Simulation summary

Ba5CaSr2Ta4O18 (P-6) by DFT-PBEsol (remark: doubtful: the cell and its end members may not have kept one structure) -> energy of mixing from Ba3SrTa2O9 and Ca3SrTa2O9 in the P63/m structure 30.93 meV/atom